Rh₃Pd (space group I4/mmm); PBEsol+SOC; D(E) averaged from about 0.2 eV below to about 0.2 eV above EF 1.530 states/eV per atom; avg. Fermi velocity vF 3.295 10⁵ m/s
Ta3PtN (space group Pmmm), on the lattice of V3PtN; r2SCAN; D(E) averaged from about 0.2 eV below to about 0.2 eV above EF 0.562 states/eV per atom
ZrTiSi (space group I4/mmm), (001) biaxial strain, ε∥ = +2.4%, ε⊥ = 0; PBEsol; D(E) averaged from about 0.2 eV below to about 0.2 eV above EF 1.019 states/eV per atom; strain energy per atom 19.14 meV/atom; mean in-plane stress (negative in compression) 6.987 GPa
Ta₂HfW₃ (space group Cmmm); HSE06; D(E) averaged from about 0.2 eV below to about 0.2 eV above EF 0.778 states/eV per atom
LaPd₂Ag₃ (space group P6/mmm); HSE06; D(E) averaged from about 0.2 eV below to about 0.2 eV above EF 0.304 states/eV per atom
Ba₂Sb (space group Fm3̄m), lattice parameters set to Ba₂As values; HISS+SOC; D(E) averaged from about 0.2 eV below to about 0.2 eV above EF 0.449 states/eV per atom; avg. Fermi velocity vF 4.998 10⁵ m/s
ZrAgGe₂ (space group P4/nmm); r2SCAN; D(E) averaged from about 0.2 eV below to about 0.2 eV above EF 0.400 states/eV per atom
BiCuO₄ (space group Cmmm); MGGAC; D(E) averaged from about 0.2 eV below to about 0.2 eV above EF 0.393 states/eV per atom
Ta₂NbC₂Si (space group I4mm), lattice parameters set to Ta₂VC₂Si values; MS0; D(E) averaged from about 0.2 eV below to about 0.2 eV above EF 0.220 states/eV per atom
Ca₂ZnAuN (space group P4/mmm); LDA; D(E) averaged from about 0.2 eV below to about 0.2 eV above EF 0.518 states/eV per atom
IrCuAl₂ (space group Cmme); HSE06; D(E) averaged from about 0.2 eV below to about 0.2 eV above EF 0.052 states/eV per atom
Lu3AlC (space group Pm-3m), on the lattice of Sc3AlC; WC; D(E) averaged from about 0.2 eV below to about 0.2 eV above EF 0.252 states/eV per atom
ZrMoS₄ (space group Cm); LDA; D(E) averaged from about 0.2 eV below to about 0.2 eV above EF 0.552 states/eV per atom
FeCoAl2 (space group Fm-3m), at 5 GPa; BEEF-vdW; D(E) averaged from about 0.2 eV below to about 0.2 eV above EF 0.869 states/eV per atom; avg. Fermi velocity vF 3.040 10⁵ m/s
Y₂Ru₃Ni (space group R3̄m); optB88-vdW; D(E) averaged from about 0.2 eV below to about 0.2 eV above EF 0.738 states/eV per atom
PbC₂Si₅ (space group Cm); PBEsol; D(E) averaged from about 0.2 eV below to about 0.2 eV above EF 0.270 states/eV per atom